{"formula": "PdTa2S3Te2Se", "case": "atomically thin sheet", "xc": "GGA-PBE", "remark": "doubtful", "work function [eV]": 5.02}
{"formula": "Mo4S3Se3Te2", "sg": "P3m1", "case": "neutral Te-on-Se antisite (site 1 of 3), 36-atom cell, from the pure elements", "xc": "DFT-LDA", "remark": "doubtful: it includes the strain energy of another functional's geometry", "formation energy [eV]": 0.81}
{"formula": "rhombohedral gallium aluminum oxide (GaAlO3)", "sg": "R32", "xc": "GGA-PBEsol", "density [g/cm³]": 5.262, "mean distance to the nearest neighbour [Å]": 1.896, "lattice constant a [Å]": 4.891, "lattice constant c [Å]": 13.23, "mean distance from Ga to its 6 nearest neighbours [Å]": 1.997}
{"formula": "rhombohedral ordered Cd0.8Hg0.2S (11-20)", "sg": "R3m", "case": "8.3 Å thick", "xc": "GGA-PBEsol", "calculated band gap [eV]": 1.41}